DFT results

c-In₂O₃, C–H complex (C_O–Hᵢ), charge 0, spin 1/2, about C1 symmetry, nucleus: In with 5 O at 2.14 to 2.26 Å and 1 C at 2.20 Å, 2.2 Å from the atom with the most spin by HSE06 (remark: this charge is never the stable one; the isotropic part lacks core polarization) => ¹¹⁵In isotropic hyperfine constant -49.2 MHz, axial hyperfine parameter b for indium-115 (with A∥ = a + 2b) 13.9 MHz